Simulation summary

compound	space group	system	method	density of states within about 0.4 eV of the Fermi level [states/eV per atom]
ZrSi$_{2}$ (zirconium disilicide)	#63	Ge on the Si site (next to 4 Si and 4 Zr), doped with 5% germanium	DFT (r2SCAN)	0.231